PBE0 gives tetragonal GaIn₂PSb₂ (I4̄m2) a computed lowest direct bandgap of 1.006 eV.
GGA-PBE gives orthorhombic Sn₂Fe (Fmmm) (uniaxial strain ε = -1% along [001]) a maximum first-shell bond length around tin of 3.489 Å and an average strain perpendicular to the loading direction of 0.203 %.
PET-OMAD-S (machine-learned potential) gives hexagonal ordered Sn₀.₅Ge₀.₅ (P6₃/mmc) a mean atomic volume of 23.6 A^3/atom.
rev-vdW-DF2 gives tetragonal FeCoSe₂ (P4̄m2) (lattice fixed to that of MnFeSe₂) (remark: doubtful) a density of states N(E) averaged over approximately EF ± 0.2 eV of 0.580 states/eV per atom and an average vF of 3.019 10⁵ m/s.
vdW-DF-cx predicts that a 2D form of PbFI (ε_biax = +1.5% in plane) has a computed lowest direct bandgap of 2.584 eV.
GGA-PBE gives orthorhombic Ge₂N₂O (Cmc2₁) (under biaxial strain of +1.5% in the (001) plane, other dimensions fixed) a computed energy gap of 2.29 eV.
PBE+D3(BJ) predicts that monoclinic ordered MoS₁.₇₅Se₀.₂₅ (Pm) has a computed energy gap of 0.75 eV.
PBE+D3 gives perovskite MgGeO₃ (uniaxial strain ε = +1.5% along [001]) an effective mass of electrons of 0.35 m0.
HSE predicts that orthorhombic Ag₂Li₃F₅ (Immm) ((001) biaxial strain, ε = +1.6%) has a computed energy gap of 2.75 eV.
revPBE predicts that rhombohedral VGaCGe (R3m) has a density of states N(E) averaged over approximately EF ± 0.2 eV of 0.618 states/eV per atom and an average vF of 4.069 10⁵ m/s.
PET-OMAD-S (machine-learned potential) predicts that Nb4AlC3 (P63/mmc) has a mean atomic volume of 12.7 A^3/atom.
GGA-PBEsol gives macedonite (TiPbO₃) a lattice constant a of 3.862 Å, a mass per unit volume of 7.925 g/cm3, an avg. NN distance rNN of 1.991 Å and a maximum first-shell bond length around titanium of 1.967 Å. In experiments on TiPbO3 (P4mm), a = 3.9, c = 4.142 Å (tetragonal perovskite, 298 K, X-ray powder diffraction) and the density is 8.014 g/cm³ (perovskite, from unit-cell volume).